crystal; space group; system; theory; remark; result
Ag3Sn; Pm-3m, No. 221; -; BLYP; -; Fermi velocity averaged over the Fermi surface 10.78 10⁵ m/s
NbRu2Ti; Fm-3m; -; WC; -; Fermi velocity averaged over the Fermi surface 3.170 10⁵ m/s
CsCl-type TaMo; -; -; DFT (PBEsol); doubtful; Fermi velocity averaged over the Fermi surface 8.014 10⁵ m/s
PbGaSnH; P3m1, No. 156; -; r2SCAN meta-GGA; -; Fermi velocity averaged over the Fermi surface 6.346 10⁵ m/s
NiAs-type NiTe; P63/mmc, No. 194; -; RPBE; doubtful; Fermi velocity averaged over the Fermi surface 4.966 10⁵ m/s
NiAs-type TiAs; -; -; DFT (PBE); doubtful; Fermi velocity averaged over the Fermi surface 2.730 10⁵ m/s
Ni3Si; Pm-3m; -; DFT (PBEsol); -; "Fermi velocity averaged over the Fermi surface 1.664 10⁵ m/s; direction-averaged Drude plasma frequency 1.845 eV; mean ρ_0 × λ over crystal directions 24.23 10⁻¹⁶ Ω m²"
CrB-type CaSi; -; -; BLYP; doubtful; Fermi velocity averaged over the Fermi surface 3.324 10⁵ m/s
hcp La; P63/mmc, No. 194; under 8 GPa; r2SCAN meta-GGA; -; "Fermi velocity averaged over the Fermi surface 4.522 10⁵ m/s; direction-averaged Drude plasma frequency 6.579 eV; in-plane Drude plasma frequency 6.149 eV; bare c-axis plasma frequency ω_p,c 7.364 eV; mean ρ_0 × λ over crystal directions 6.946 10⁻¹⁶ Ω m²; ab-plane ρ × λ 7.791 10⁻¹⁶ Ω m²"
V2C; P-3m1; on the lattice of Ta2C; DFT (PBEsol); -; "Fermi velocity averaged over the Fermi surface 1.778 10⁵ m/s; direction-averaged Drude plasma frequency 2.262 eV; in-plane Drude plasma frequency 2.364 eV; bare c-axis plasma frequency ω_p,c 2.044 eV; mean ρ_0 × λ over crystal directions 20.09 10⁻¹⁶ Ω m²; product of resistivity and electron mean free path along the c direction 21.82 10⁻¹⁶ Ω m²"
cubic ReO3; Pm-3m; -3% biaxial strain in the (111) plane, other dimensions held; AM05; -; "Fermi velocity averaged over the Fermi surface 9.432 10⁵ m/s; E_strained − E_unstrained 45.16 meV per atom; avg. in-plane stress (+ = tension) -19.27 GPa"
AuIn2Sn; P-6m2, No. 187; -; DFT (PBEsol); doubtful; Fermi velocity averaged over the Fermi surface 10.45 10⁵ m/s